First-principles data

We ran LDA on r2SCAN+rVV10 geometries on an antipolar o-Hf0.5Zr0.5O2 (100) film (Pbca, freestanding, 6 cation layers thick) (indexed on a 10.0 × 5.2 × 5.1 Å cell, Hf and Zr in alternate planes, with 1 NH3 taken up on each face per 27 Å² cell) (remark: not checked against measurements; sensitive to the arrangement of H) and found that its absolute value of the vacuum-level discontinuity across the film is 0.01 eV.